Simulation summary

compound	space group	case	functional	surface energy [J/m²]
orthorhombic WRh2(010)	Pnma, No. 62	6.5 Å slab	r2SCAN	2.78